DFT results

bare m-HfO2(-111) surface, Cl atom (bonded to Si; one of 3 alike) of intact adsorbed Si2Cl6, adsorbed at an areal density of 0.76/nm²
functional: r2SCAN ΔSCF on r2SCAN+rVV10 geometries
remark: not checked against measurements; at best metastable, as a reacted form is lower
Cl 2p3/2 binding energy shift relative to Cl bonded to Si in gas-phase Si2Cl6: -1.69 eV
ΔBE_initial(Cl 2p3/2) vs. Cl bonded to Si in Si2Cl6(g): -0.68 eV
final-state contribution to the Cl 2p3/2 core-level shift relative to Cl bonded to Si in gas-phase Si2Cl6: -1.01 eV

hydroxylated (001) surface of anatase TiO2 with 4.7 terminal OH groups per nm², Cl atom (bonded to Zr, and to Ti of the surface; one of 3 alike) of intact adsorbed ZrCl4, adsorbed at an areal density of 0.78/nm²
functional: HSE06 ΔSCF on r2SCAN+rVV10 geometries
remark: not checked against measurements; the real surface's full reconstruction is left out
Cl 2p3/2 binding energy shift relative to Cl bonded to Zr in gas-phase ZrCl4: -1.88 eV

a-Si3N4 with 4.3 F/nm² and 4.3 NH/nm², Cl atom (bonded to B; one of 3 alike) of intact adsorbed BCl3, adsorbed at an areal density of 0.86/nm²
functional: HSE06 ΔSCF on r2SCAN+rVV10 geometries
remark: not checked against measurements; one small patch, and a learned potential made the glass; the surface is metastable, as it has a lower form
Cl 2p3/2 binding energy shift relative to Cl bonded to B in gas-phase BCl3: -3.28 eV

OH/H-terminated Si(100)-(2×1) (one of each per dimer, all OH on the same side of the dimer row), Cl atom (in a molecule with no bond to the surface; bonded to 3 F) of intact adsorbed ClF3, adsorbed at an areal density of 0.85/nm²
functional: r2SCAN ΔSCF on r2SCAN+rVV10 geometries
remark: not checked against measurements; the surface is metastable, as it has a lower form; at best metastable, as a reacted form is lower; less sure, as electrons probably drifted into a level that the hole pulls down; a charge-transfer final state, so the main line may lie higher; functionals disagree widely
ΔE_B(Cl 2p3/2) relative to Cl bound to 3 F in ClF3(g): -5.62 eV
Cl 2p3/2 BE shift due to final-state effects, referenced to Cl with 3 bonded F neighbors in ClF3 vapor: -4.45 eV

bare (111)-oriented rhodium surface, Cl atom (in Cl4Nb; bonded to Nb) of reacted NbCl5 (split into Cl4Nb (on Rh) and Cl (on Rh)), adsorbed at an areal density of 1.01/nm²
functional: PBEsol ΔSCF on r2SCAN+rVV10 geometries
remark: not checked against measurements; other products may be lower
ΔE_B(Cl 2p3/2) + Φ(adsorbate-free surface), relative to the average over 5 Cl bonded to Nb in gaseous NbCl5: -2.49 eV

bare m-ZrO2(-111) surface, Cl atom (bonded to Si, and to Zr of the surface) of intact adsorbed SiH2Cl2, adsorbed at an areal density of 0.75/nm²
functional: r2SCAN ΔSCF on r2SCAN+rVV10 geometries
remark: not checked against measurements; at best metastable, as a reacted form is lower
Cl 2p3/2 binding energy shift relative to Cl bonded to Si in gas-phase SiH2Cl2: -2.02 eV
ΔBE_initial(Cl 2p3/2) vs. Cl bonded to Si in SiH2Cl2(g): -0.28 eV
final-state contribution to the Cl 2p3/2 core-level shift relative to Cl bonded to Si in gas-phase SiH2Cl2: -1.74 eV